{"formula": "OH-terminated α-cristobalite SiO2(101) with 4.9 single Si-OH groups per nm²", "case": "band of the bend of OH bonded to Hf and Si (one mode per cell) at the reacting site after the step Ge-O-H* + Hf(NMe2)4 → Ge-O-Hf(NMe2)3* + HNMe2 (earlier: GeCl4 binds at O-H and loses Cl as HCl, then H2O replaces the grafted group's Cl with OH, releasing HCl (three times)), A_cell = 1.6 nm²", "xc": "rev-vdW-DF2", "remark": "such values missed their lab check in r2SCAN+rVV10; the product may have lower forms", "band position (harmonic approximation) [cm⁻¹]": 991}